DFT results

5-layer stack of InSe in AbbA BccB CaaC AbbA CaaC stacking, sites lettered from the bottom, anions in capitals | rev-vdW-DF2 with spin-orbit coupling (remark: not checked against measurements) | conduction band minimum relative to the vacuum above (at Γ) -5.062 eV | share of the conduction band minimum on layer 1 from the bottom 16 % | share of the conduction band minimum on layer 2 from the bottom 20 % | share of the conduction band minimum on layer 3 from the bottom 23 % | share of the conduction band minimum on layer 4 from the bottom 23 % | share of the conduction band minimum on layer 5 from the bottom 18 %